Se1 Te1 W1 in P-3m1, atomically thin sheet, 2-layer by r²SCAN+D3(BJ) => E_vac − E_VBM 4.3 eV